Calculations on the etch step *Al + *OH + HI(g) → *Al-I + H2O(g) (HI turning OH into H2O) on AlN(0001) with 0.75 ML OH and 0.25 ML H2O on the top-layer Al sites (simulation box with 1.00 nm² in-plane area) with r2SCAN+rVV10 (remark: other bonds change too; the polar slab has an unscreened field; the surface is metastable, as it has a lower form) yield an Al–I distance of the newly created bond at the product geometry of 2.63 Å.